- non-crystalline InGaZnO4 formed by cooling at 3 kelvin per picosecond, O atom (of a hydroxyl; neighbours Ga at 1.88 Å (which has 4 O), Zn at 2.09 Å (4 O), Zn at 2.39 Å (4 O); H at 0.974 Å; 0.97 Å from the defect) at interstitial H (charge +1; as a hydroxyl; nearest metals Zn at 2.6 Å, Ga at 2.6 Å, Zn at 2.7 Å, In at 2.8 Å and In at 3.2 Å): LAK ΔSCF on r2SCAN geometries (remark: a learned potential made the glass; includes a lasting rearrangement of the glass; without the cell's charged background, about 0.2 eV higher per unit of positive charge) XPS chemical shift ΔE_b of the O 1s level relative to its mean in the defect-free film 1.70 eV
- α-cristobalite SiO2(101) surface with 4.9 single silanol groups per nm², N atom (in C10H29N4Ta; bonded to H, 2 C and Ta; donating an H bond to O; one of 2 alike) of reacted Ta(NtBu)(NMe2)3 (turned into C10H29N4Ta (with H2 from the slab, on O)), adsorbed at a surface density of 0.61 × 10¹⁴ per cm²: r2SCAN ΔSCF on r2SCAN+rVV10 geometries (remark: its lab check passed, but had no case like this; other products may be lower) E_B(N 1s) (adsorbate-free surface E_vac = 0, calibrated to one experimental line) 405.49 eV